{"formula": "OH-terminated amorphous SiO2 (4.1 OH nm⁻²)", "case": "bis(tert-butylimido)bis(dimethylamido)molybdenum adsorbed on a full inhibitor layer of (dimethylamino)trimethylsilane (bound by SiMe3(NMe2) + H* → SiC3H9* + C2H7N; 2.8 per nm²), 1.45 nm² cell, gas at 10 Pa", "xc": "transition-state theory on optB88-vdW//r²SCAN+rVV10", "remark": "not checked against measurements; one patch of a glass that a learned potential made; the slab has a lower form; with estimated vibrations", "log10(equilibrium coverage) of the molecularly adsorbed species at 250 °C, as a fraction of sites and with reactions neglected": -7.0}